Computed values

YCoGa₅ [P4/mmm] by GGA-PBE => volume 17.4 Å³ per atom
Hf₂SnSe₄Te₂ [P3m1] by r2SCAN+D3(BJ) => density of states within about 0.2 eV of the Fermi level 0.119 states/eV per atom
Ba₂ZrTiO₆ [Pmm2], pressure: 2 GPa by rigid-ion Morse (force field) (remark: doubtful) => volume 13.7 Å³ per atom
YAgGe [P6̄2m] by AM05 => computed band gap 0.00 eV